{"compound": "orthorhombic ZnGeN2 (100)/hexagonal BN (0001) interface", "method": "r2SCAN+rVV10", "work of separation [J m⁻²]": 0.45, "minimum interfacial distance [angstrom]": 1.68, "interface dipole barrier [eV]": 0.25}
{"compound": "tetragonal ZnGeAs2 (110)/cubic AlP (110) interface", "method": "r2SCAN+rVV10", "work of separation [J m⁻²]": 1.92, "minimum distance across the interface [angstrom]": 2.32, "interface dipole potential step [eV]": 0.05}
{"compound": "trigonal Ti6O (0001)/TaN (11-20) [P-6m2] interface", "method": "r2SCAN+rVV10", "work of separation [J m⁻²]": 5.05, "minimum interfacial distance [angstrom]": 2.23, "V_CPD [eV]": 0.04}
{"compound": "Ru (0001) on a Si-terminated La2SiO5 (010) substrate", "method": "r2SCAN+rVV10", "remark": "this method failed a lab check: a work of adhesion's change between two substrates", "work of separation [J m⁻²]": 1.18, "adhesion work (no more than twice the surface energy of the metal) [J m⁻²]": 1.18, "contact angle (CA) [deg]": 129}